Computed values

r2SCAN predicts that Cu2Zn8Ga in C2/m has an electrons per atom (filled shells, Ga 4p) of 3.5 and a band centre from the Fermi level (filled shells, Ga 4p) of -3.75 eV. r2SCAN predicts that Au6ZnGa2 in C2/m has an electrons per atom (filled shells, Ga 4p) of 2.3 and a band centre from the Fermi level (filled shells, Ga 4p) of -3.93 eV. r²SCAN+rVV10 predicts that SrCl2·6H2O in P321 has an electrons per atom (filled shells, O 2p) of 5.0, a band centre from the valence band top (filled shells, O 2p) of -3.53 eV, an electrons per atom (filled shells, H 1s) of 0.4, a band centre from the valence band top (filled shells, H 1s) of -6.41 eV, an electrons per atom (filled shells, Cl 3p) of 5.6 and a band centre from the valence band top (filled shells, Cl 3p) of -0.59 eV. r2SCAN predicts that In3Ga11 intermetallic in Immm has an electrons per atom (filled shells, In 5s) of 1.3, a band centre from the Fermi level (filled shells, In 5s) of -3.94 eV, an electrons per atom (filled shells, In 5p) of 1.3, a band centre from the Fermi level (filled shells, In 5p) of -4.35 eV, an electrons per atom (filled shells, Ga 4s) of 1.2 and a band centre from the Fermi level (filled shells, Ga 4s) of -5.67 eV.